crystal	system	theory	remark	result
clean NiSi(010) (Pnma setting, b the shortest axis)	C atom (bonded to O and Cr, and to Si and Ni of the surface) of intact adsorbed Cr(CO)6, coverage 0.89 per nm²	r2SCAN on r2SCAN+rVV10 geometries	the thin slab distorts; the surface is metastable, as it has a lower form; at best metastable, as a reacted form is lower	Bader charge of C (ground state) -0.39 e; Bader charge of C (with the core hole, counting its charge) -0.83 e; adsorbate's gain of Bader electrons with the core hole (which overstates the charge transfer) 1.00
clean rutile SnO2(110)	C atom (in CHO2; bonded to H and 2 O) of reacted HCOOH (split into CHO2 (on Sn) and H (on O)), coverage 0.78 per nm²	r2SCAN on r2SCAN+rVV10 geometries	other products may be lower; less sure, as electrons probably drifted into a level that the hole pulls down	Bader charge of C (with the core hole, counting its charge) 0.52 e; adsorbate's gain of Bader electrons with the core hole (which overstates the charge transfer) 0.35
clean RuAl(110)	C atom (bonded to O and Co, and to 2 Ru and Al of the surface; one of 2 alike) of intact adsorbed dicobalt hexacarbonyl tert-butylacetylene, coverage 1.00 per nm²	r2SCAN on r2SCAN+rVV10 geometries	partly dissociated, with a bond stretched by over 18%; at best metastable, as a reacted form is lower	Bader charge of C (ground state) 0.41 e; Bader charge of C (with the core hole, counting its charge) -0.27 e; adsorbate's gain of Bader electrons with the core hole (which overstates the charge transfer) 1.08; range of the initial-state C 1s shifts over the like atoms (highest less lowest) 0.11 eV
(0001) surface of β-Si3N4 with NH2 and NH coverages of 6.0 and 6.0 nm⁻²	C atom (in C5H4F3O2, which has no bond to the surface; bonded to H and 2 C) of reacted trifluoroacetylacetone (enol) (split into C5H4F3O2 (with no bond to the surface) and H (on N)), coverage 0.67 per nm²	r2SCAN on r2SCAN+rVV10 geometries	other products may be lower	Bader charge of C (ground state) 0.06 e; Bader charge of C (with the core hole, counting its charge) -1.23 e; adsorbate's gain of Bader electrons with the core hole (which overstates the charge transfer) 0.08
bare Ru(0001) slab	C atom (bonded to H, 2 C and Co, and to Ru of the surface; one of 4 alike) of intact adsorbed CoCp2, coverage 0.99 per nm²	r2SCAN on r2SCAN+rVV10 geometries	may be in another magnetic state	Bader charge of C (ground state) -0.19 e; Bader charge of C (with the core hole, counting its charge) -1.22 e; adsorbate's gain of Bader electrons with the core hole (which overstates the charge transfer) 0.95; range of the initial-state C 1s shifts over the like atoms (highest less lowest) 0.24 eV
F-terminated monoclinic HfO2(001) (7.6 bridging F/nm²)	C atom (bonded to 3 F and C; C-F 1.33 to 1.37 Å, C-C 1.52 Å) of intact adsorbed hexafluoroacetylacetone (enol), coverage 0.95 per nm²	r2SCAN on r2SCAN+rVV10 geometries	one of several forms of this termination; the surface is metastable, as it has a lower form; at best metastable, as a reacted form is lower	Bader charge of C (ground state) 1.83 e; Bader charge of C (with the core hole, counting its charge) 0.87 e; adsorbate's gain of Bader electrons with the core hole (which overstates the charge transfer) 0.15
non-crystalline SiO2 carrying 4.1 OH per nm² of surface	C atom (in C6H16N2Zr; bonded to 3 H and C; one of 2 alike) of the adsorbed product of the step O-H* + O-Zr(NEtMe)3* → (O)2Zr(NEtMe)2* + HNEtMe (earlier: Zr(NEtMe)4 binds at O-H and loses NEtMe as HNEtMe), coverage 0.69 per nm²	r2SCAN on r2SCAN+rVV10 geometries	one small patch, and a learned potential made the glass; the surface is metastable, as it has a lower form; the product may have lower forms	Bader charge of C (ground state) -0.01 e; Bader charge of C (with the core hole, counting its charge) -1.11 e; adsorbate's gain of Bader electrons with the core hole (which overstates the charge transfer) 0.07; range of the initial-state C 1s shifts over the like atoms (highest less lowest) 0.11 eV
hydroxylated monoclinic ZrO2(-111) surface (4.5 bridging OH/nm²)	C atom (in C7H12NZr; bonded to H, 2 C and Zr; one of 5 alike) of the adsorbed product of the step O-Zr(C5H5)(NMe2)2* → O-ZrH(C5H5)(NMe2)* + MeN=CH2 (earlier: ZrCp(NMe2)3 binds at O-H and loses NMe2 as HNMe2), coverage 0.75 per nm²	r2SCAN on r2SCAN+rVV10 geometries	the product may have lower forms	Bader charge of C (ground state) -0.21 e; Bader charge of C (with the core hole, counting its charge) -1.28 e; adsorbate's gain of Bader electrons with the core hole (which overstates the charge transfer) 0.21; range of the initial-state C 1s shifts over the like atoms (highest less lowest) 0.15 eV
(10-10) surface of GaN with one NH2 group bound to each outermost gallium atom and one hydrogen atom to each outermost nitrogen atom	C atom (in C2H3O2, which has no bond to the surface; bonded to 3 H and C) of reacted acetic acid (split into C2H3O2 (with no bond to the surface) and H (on N)), coverage 1.01 per nm²	r2SCAN on r2SCAN+rVV10 geometries	other products may be lower	Bader charge of C (ground state) 0.03 e; Bader charge of C (with the core hole, counting its charge) -1.10 e; adsorbate's gain of Bader electrons with the core hole (which overstates the charge transfer) 0.10
bare wurtzite ZnO(10-10)	C atom (in C4H10AlO; bonded to H, O and 2 C) of the adsorbed product of the step AlMe2(OiPr) → AlMe(OiPr)* + Me*, coverage 0.75 per nm²	r2SCAN on r2SCAN+rVV10 geometries	the product may have lower forms	Bader charge of C (ground state) 0.47 e; Bader charge of C (with the core hole, counting its charge) -0.59 e; adsorbate's gain of Bader electrons with the core hole (which overstates the charge transfer) 0.16
hydroxyl-terminated α-Al2O3(0001) at a bridging OH coverage of 15.3 nm⁻²	C atom (in a molecule with no bond to the surface; bonded to O and Ru; one of 3 alike) of intact adsorbed tricarbonyl(1,3-cyclohexadiene)ruthenium, coverage 0.73 per nm²	r2SCAN on r2SCAN+rVV10 geometries	less sure, as electrons probably drifted into a level that the hole pulls down	Bader charge of C (with the core hole, counting its charge) 0.41 e; adsorbate's gain of Bader electrons with the core hole (which overstates the charge transfer) 0.07
bare Ta(110) slab	C atom (in C14H17Ru; bonded to H, 2 C and Ru; one of 4 alike) of reacted Ru(EtCp)2 (split into C14H17Ru (on Ta) and H (on Ta)), coverage 0.81 per nm²	r2SCAN on r2SCAN+rVV10 geometries	other products may be lower	Bader charge of C (ground state) -0.10 e; range of the initial-state C 1s shifts over the like atoms (highest less lowest) 0.28 eV
OH-terminated bixbyite In2O3(111) with a bridging OH density of 3.4 nm⁻²	C atom (in CH3O; bonded to 3 H and O) of the adsorbed product of the step OH* + MeOH → OMe* + H2O, coverage 0.56 per nm²	r2SCAN on r2SCAN+rVV10 geometries	the product may have lower forms	Bader charge of C (ground state) 0.55 e; Bader charge of C (with the core hole, counting its charge) -0.57 e; adsorbate's gain of Bader electrons with the core hole (which overstates the charge transfer) 0.19
bare Cu(100) slab	C atom (bonded to 3 H and Si; one of 3 alike) of intact adsorbed SiMe3(NMe2), coverage 0.99 per nm²	r2SCAN on r2SCAN+rVV10 geometries	-	Bader charge of C (ground state) -0.73 e; range of the initial-state C 1s shifts over the like atoms (highest less lowest) 0.09 eV
clean TiN(100)	C atom (in C2H6N; bonded to 3 H and N; one of 2 alike) of the adsorbed product of the step Sn(NMe2)4 → Sn(NMe2)3* + NMe2*, coverage 0.86 per nm²	r2SCAN on r2SCAN+rVV10 geometries	the product may have lower forms; the hole is probably overscreened in this small cell	Bader charge of C (with the core hole, counting its charge) -0.76 e; adsorbate's gain of Bader electrons with the core hole (which overstates the charge transfer) 0.54
Ge(100)-(2×1):Cl with Cl–Ge–Ge–Cl dimers	C atom (in C8H24HfN4; bonded to 3 H and N; C-N 1.45 Å; one of 6 alike) of reacted Hf(NMe2)4 (turned into C8H24ClHfN4 (with Cl from the slab, on Ge)), coverage 0.78 per nm²	r2SCAN on r2SCAN+rVV10 geometries	other products may be lower	Bader charge of C (ground state) 0.48 e; Bader charge of C (with the core hole, counting its charge) -0.72 e; adsorbate's gain of Bader electrons with the core hole (which overstates the charge transfer) 0.12; range of the initial-state C 1s shifts over the like atoms (highest less lowest) 0.60 eV
4H-SiC	Al_Si-O_C, 4H polytype, charge -1, on the Si site with 4 C at 1.88 to 1.89 Å and the C site with 4 Si at 1.88 to 1.90 Å	r2SCAN meta-GGA	-	Bader charge of C (one atom 2.2 Å from the defect's centre) -2.75 e; Bader charge of Si (mean over 2 atoms 2.3 Å from the defect's centre) 2.80 e; Bader charge of C (mean over 2 atoms 2.6 Å from the defect's centre) -2.79 e; Bader charge of Si (one atom 2.7 Å from the defect's centre) 1.64 e; Bader charge of C (one atom 2.8 Å from the defect's centre) -2.75 e; Bader charge of Si (one atom 2.9 Å from the defect's centre) 2.73 e
bare MgO(100)	C atom (bonded to 2 H, N and C; one of 4 alike) of intact adsorbed SiH2(NEt2)2, coverage 0.57 per nm²	r2SCAN on r2SCAN+rVV10 geometries	-	Bader charge of C (ground state) 0.36 e; Bader charge of C (with the core hole, counting its charge) -0.75 e; adsorbate's gain of Bader electrons with the core hole (which overstates the charge transfer) 0.11
Si(100)-(2×1):H with H–Si–Si–H dimers	C atom (in C5H7NiO2; bonded to H and 2 C) of the adsorbed product of the step Si-H* + Ni(acac)2 → Si-Ni(acac)* + Hacac, coverage 0.85 per nm²	r2SCAN on r2SCAN+rVV10 geometries	the product may have lower forms	Bader charge of C (ground state) 0.05 e; Bader charge of C (with the core hole, counting its charge) -1.26 e; adsorbate's gain of Bader electrons with the core hole (which overstates the charge transfer) 0.34
beta-Ga2O3 (010) (clean surface)	C atom (in C4H12N2Si; bonded to 3 H and N; C-N 1.50 Å) of reacted SiH(NMe2)3 (split into C4H12N2Si (on Ga and O), H (on Ga) and C2H6N (on Ga)), coverage 0.73 per nm²	r2SCAN on r2SCAN+rVV10 geometries	the surface is metastable, as it has a lower form; other products may be lower	Bader charge of C (ground state) 0.30 e; Bader charge of C (with the core hole, counting its charge) -0.82 e; adsorbate's gain of Bader electrons with the core hole (which overstates the charge transfer) 0.16
clean CoSi2(111) with the surface stacking sequence Si/Co/Si	C atom (bonded to 3 H and N; one of 2 alike) of intact adsorbed SiH3(NMe2), coverage 0.91 per nm²	r2SCAN on r2SCAN+rVV10 geometries	at best metastable, as a reacted form is lower	Bader charge of C (ground state) 0.24 e; Bader charge of C (with the core hole, counting its charge) -0.83 e; adsorbate's gain of Bader electrons with the core hole (which overstates the charge transfer) 0.36
bare Pt(111)	C atom (in CH3; bonded to 3 H, and to Pt of the surface) of reacted SiMe3(NHSiMe3) (split into C5H16NSi2 (on Pt) and CH3 (on Pt)), coverage 0.94 per nm²	r2SCAN on r2SCAN+rVV10 geometries	other products may be lower	Bader charge of C (ground state) -0.16 e; Bader charge of C (with the core hole, counting its charge) -1.06 e; adsorbate's gain of Bader electrons with the core hole (which overstates the charge transfer) 0.78
Ir(111) surface with a 1/4 ML (2×2) oxygen overlayer in fcc hollow sites	C atom (bonded to 3 H and C; one of 3 alike) of intact adsorbed tBuOH, coverage 0.98 per nm²	r2SCAN on r2SCAN+rVV10 geometries	-	Bader charge of C (ground state) 0.01 e; range of the initial-state C 1s shifts over the like atoms (highest less lowest) 0.25 eV
bare C54-TiSi2(001)	C atom (bonded to 3 H and C; one of 4 alike) of intact adsorbed Hf(NEtMe)4, coverage 0.64 per nm²	r2SCAN on r2SCAN+rVV10 geometries	the thin slab distorts; the surface is metastable, as it has a lower form	Bader charge of C (ground state) 0.04 e; range of the initial-state C 1s shifts over the like atoms (highest less lowest) 0.24 eV